Computed values

PBE+D3(BJ) run on Zr2Sn2S7Se [P3m1] finished: calculated smallest direct gap = 1.044 eV
PBE0 run on GeSi5 [P3m1] finished: calculated smallest direct gap = 2.822 eV